Simulation summary

YInO3 [R32], neutral In vacancy, 30-atom cell / r2SCAN meta-GGA / mean radial shift ⟨Δr⟩ of the defect's first neighbours (negative if inward) 0.320 Å / largest host-atom relaxation distance 0.410 Å